When La₄Y₄Sc in I4/mmm is calculated with PET-MAD-S 1.6 (machine-learned potential) (remark: without LO-TO splitting), the highest Γ-point phonon frequency is 137 cm⁻¹.

When Ge2SbTe4 in C2/m is calculated with DFT-PBEsol (remark: without LO-TO splitting), the highest Γ-point phonon frequency is 187 cm⁻¹.

We ran PET-MAD-S 1.6 (machine-learned potential) on Cs5HF4 in I4/m (remark: without LO-TO splitting) and found that its highest Γ-point phonon frequency is 537 cm⁻¹.

When Hf₂ZrNbN₃ in R3m is calculated with DFT-PBEsol (remark: without LO-TO splitting), the highest Γ-point phonon frequency is 581 cm⁻¹.

We ran DFT-PBEsol on Y₆RuSb₂ in P6̄2m (remark: without LO-TO splitting) and found that its highest Γ-point phonon frequency is 191 cm⁻¹.

When BaGaAl in P6̄m2 is calculated with MACE-MPA-0 (machine-learned potential) (remark: without LO-TO splitting), the highest Γ-point phonon frequency is 229 cm⁻¹.

We ran DFT-PBEsol on SrLa₂Cu₆ in P6/mmm (remark: without LO-TO splitting) and found that its highest Γ-point phonon frequency is 204 cm⁻¹.

We ran DFT-PBEsol on YZnSbO in P4/nmm (remark: without LO-TO splitting) and found that its highest Γ-point phonon frequency is 459 cm⁻¹.

When Ti6Bi2P in P-62m is calculated with MACE-MPA-0 (machine-learned potential) (remark: without LO-TO splitting), the highest Γ-point phonon frequency is 426 cm⁻¹.

When Sc₃GeTe₂ in Fddd is calculated with DFT-PBEsol (remark: without LO-TO splitting), the highest Γ-point phonon frequency is 244 cm⁻¹.

We ran DFT-PBEsol on AgInZrTe₃ in P2₁/m (remark: without LO-TO splitting) and found that its highest Γ-point phonon frequency is 205 cm⁻¹.

We ran DFT-PBEsol on La₅AgZn₄ in P4/mmm (remark: without LO-TO splitting) and found that its highest Γ-point phonon frequency is 123 cm⁻¹.